Computed values

orthorhombic Sr₂Ir₃ (Cmce) / r2SCAN meta-GGA / Sr-site Vzz: -6.39 ×10²¹ V/m² / EFG asymmetry parameter η at the Sr site: 0.30 / abs(CQ) for Sr: 47.1 MHz / highest-frequency Sr NQR line: 7.79 MHz
monoclinic Hg₂AsCl₂ (C2/m) / r2SCAN+rVV10 / As-site Vzz: 10.8 ×10²¹ V/m² / EFG asymmetry parameter η at the As site: 0.07 / abs(CQ) for As: 81.6 MHz / highest-frequency As NQR line: 40.8 MHz